amorphous form of InGaZnO4, O atom (neighbours Ga at 1.85 Å (which has 4 O), Zn at 2.10 Å (4 O), Zn at 2.14 Å (5 O), In at 2.22 Å (4 O); 2.32 Å from the defect) at an O vacancy (charge 0; the missing O was bonded to 2 In, 1 Ga and 1 Zn; nearest metals In at 2.0 Å, In at 2.1 Å, Ga at 2.4 Å, Zn at 2.4 Å and In at 3.2 Å) / LAK on r²SCAN geometries (remark: such values missed their lab check; a learned potential made the glass) / ¹⁷O C_Q -2.90 MHz / asymmetry parameter of the nuclear quadrupole interaction 0.41